When the Co monomer on Cu(100) with a quarter of the first-layer atoms replaced by Sb is calculated with r2SCAN+rVV10 (remark: the adatom is metastable, as it's lower once it enters or rearranges the surface; the added element's arrangement is assumed), the closest Cu separation at the energetically most favourable adsorption site is 2.37 Å, the height h at the preferred adsorption site, above the top atom of the clean surface is 1.11 Å, the Bader charge in the ground-state adsorption site is 0.20 e and the adatom spin moment magnitude (Hirshfeld) at the preferred adsorption site is 2.06 μ_B.
When a single Co adatom on Mo(110) with Cu in a quarter of its top layer is calculated with r2SCAN+rVV10 (remark: functionals disagree on its spin; the added element's arrangement is assumed), the shortest interatomic distance to Cu at the top of the lowest hopping barrier is 2.31 Å, the saddle-point height over the outermost atom of the clean surface, lowest-energy hopping path is 1.80 Å, the Bader partial charge at the lowest-barrier hop's transition state is -0.06 e and the magnitude of the Hirshfeld atomic spin population N↑ − N↓ of the adatom at the easiest hop's saddle point is 2.22 μ_B.